Simulation summary

an O vacancy with 2 N in place of 2 O beside it near the interface of orthorhombic HfO2(100) on amorphous SiO2, 0.3 Å into the orthorhombic HfO2 from interface 1 by TASK (remark: one site in one model; includes a wider rearrangement of the stack; the same calculation in HSE06 missed its lab check) → transition level above valence band of orthorhombic HfO2 (+4/+3) 0.08 eV